Calculated properties

| Compound | Symmetry | Theory | Largest atomic magnetic moment [μB] | μ0M [T] | Spin polarization ratio at the Fermi energy (absolute value) [%] | E(lowest non-FM order) − E(FM) [meV per magnetic atom] |
|---|---|---|---|---|---|---|
| rhombohedral Ga₆Fe₁₂W₇ | R3̄m | r2SCAN | 2.63 | 0.97 | 13 | 75 |